Calculated properties

formula & case & method & remark & result \\
\hline
O atom adsorbed on Ru(0001) at an O precoverage of 7.5 nm⁻² & surface cell area 1.59 nm² & optB88-vdW//rev-vdW-DF2 & the same calculation in rev-vdW-DF2 missed its lab check on clean surfaces & formation energy (against H2O(g) and H2(g)) 0.06 eV \\
N on O's site in amorphous InGaZnO4 of low density (5.24 g/cm³) & at an O site originally bonded to Ga at 1.84 Å, Ga at 1.84 Å, Zn at 2.04 Å, Fermi level at the conduction band minimum, against ½N2 and ½O2 & HSE06 (relaxed in HSE06) & a learned potential made the glass; not checked against measurements, and a related check on crystals missed; one site in one model & formation energy (charge +1) 5.50 eV; formation energy (charge 0) 4.41 eV; formation energy (charge -1) 3.90 eV \\